First-principles data

Q: What does PBE+D3(BJ) give for BiSb3S3Te3 (Cm, #8)?
A: The average interlayer distance d is 9.527 angstrom.

Q: What does PBEsol give for HfGeSi4N8 (I-4, #82)?
A: The a is 6.764 angstrom and the unit-cell parameter c is 6.602 angstrom.

Q: What does PBEsol give for a hafnium-for-protactinium substitution in Pt3Pa (P63/mmc, #194) (on 1 of 6 sublattice sites)?
A: The N(E) within ~0.4 eV of EF is 0.503 states/eV per atom.

Q: What does PBE give for a germanium-for-silicon substitution in Ta2Si (Ibam, #72) (-1% (100) epitaxial strain, dopant fraction 1/8)?
A: The N(E) within ~0.4 eV of EF is 0.566 states/eV per atom.

Q: What does PBEsol give for an aluminum-for-silicon substitution in ZrSiC2 (R3m, #160) (on 1 of 7 sublattice sites)?
A: The substitution energy is 0.83 eV.

Q: What does PBE give for Hg2SnCdTe4 (P4/mmm, #123)?
A: The N(E) within ~0.4 eV of EF is 0.375 states/eV per atom.

Task: estimate the PBEsol result for a silver-for-cadmium substitution in CdTe (I-4m2, #119) (+0.75% (001) epitaxial strain, dopant fraction 1/16).
Answer: a 4.628 angstrom, unit-cell parameter c 6.357 angstrom, average of the 4 shortest interatomic distances from the doping site 2.739 angstrom and ΔV_atom/V_atom -0.789 %

Task: estimate the PBEsol result for ordered Na0.5Li0.5H2N (Fdd2, #43).
Answer: formation energy -0.48 eV atom⁻¹

Q: What does PBEsol give for Sn2VS2Se4 (C2/m, #12)?
A: The N(E) within ~0.2 eV of EF is 0.585 states/eV per atom, the spin polarization around the Fermi energy is 59.51 % and the maximum spin magnetic moment on a single atom is 1.291 μ_B.

Q: What does HSE06@PBE give for a neutral missing silicon atom (site 5 of 7) in ordered Sn0.125Si0.875C (Pm, #6) (calculated in a cell of 32 atoms) (remark: doubtful)?
A: The theoretical largest spacing between adjacent energy levels near the Fermi level is 1.194 eV.

Task: estimate the HSE06 result for the BaHCl(100) surface (P4/nmm, #129) (4.4 Å thick film).
Answer: theoretical lowest direct bandgap 5.229 eV

Q: What does SevenNet-l3i5 (machine-learned potential) give for a neutral missing silicon atom in ordered Ge0.75Si0.25 (R-3m, #166) (supercell of 32 atoms, under germanium-rich conditions)?
A: The E_form is 1.39 eV.

Q: What does PBE give for a phosphorus-for-selenium substitution in a sheet of NbSSe (on 1 of 12 sublattice sites) (remark: doubtful: the average over energy may be far from the value at the Fermi level itself, and can even change the other way)?
A: The N(E) within ~0.4 eV of EF is 0.663 states/eV per atom.

Q: What does PET-OMAD-S (machine-learned potential) give for ordered Cu2CdSnTe3.5S0.5 (Cm, #8)?
A: The formation energy is -0.18 eV atom⁻¹.

Task: estimate the r2SCAN result for ReTiSi (P-62m, #189).
Answer: N(E) within ~0.4 eV of EF 0.243 states/eV per atom

Task: estimate the PBEsol result for CSi2 (Cm, #8).
Answer: formation energy 0.22 eV atom⁻¹

Q: What does PBEsol give for the ordered Ta0.5Nb0.5As(010) surface (Imm2, #44) (3.4 Å thick film) (remark: doubtful: the gap is so narrow that the bands may be crossed or inverted)?
A: The theoretical E_gap is 0.05 eV.

Task: estimate the PBE result for ordered Mg0.25Zn0.75S0.5Te0.5 (P3m1, #156).
Answer: atomic volume 25.5 Å^3/atom

Task: estimate the r2SCAN result for Nb2Ta2C3 (Cm, #8).
Answer: atomic volume 12.4 Å^3/atom

Task: estimate the PET-OMat-S (machine-learned potential) result for Au substituting for Cu (next to 8 Cu and 4 Ni) in CoNiCu2 (P4mm) (under -3.6% of biaxial strain in the (001) plane, 1 in 18).
Answer: substitution energy 0.66 eV

Task: estimate the LDA result for the (11-20) surface of Hg2SeTe (P3m1) (9.1 Å film) (remark: doubtful: it includes the strain energy of another functional's geometry).
Answer: specific surface energy 0.20 J/m^2

Task: estimate the PBEsol result for a (111) film of Zr (about 10 Å thick, with Ta for the outermost Zr).
Answer: mean NN distance 2.920 angstrom, distance between the outermost atomic planes 7.208 angstrom and distance from a substituted site to the nearest host atom in the film 2.920 angstrom

Q: What does PBEsol give for the ordered Si0.5Ge0.5(100) surface (Pmma, #51) (H-capped slab of thickness 7.9 Å)?
A: The theoretical lowest direct bandgap is 1.177 eV.

Q: What does PBE give for the (100) surface of tetragonal WO3 (P4/ncc) (13.2 Å film)?
A: The electron affinity is 7.59 eV.
As measured, WO3 (P21/c) has an electron affinity of 6.4 eV.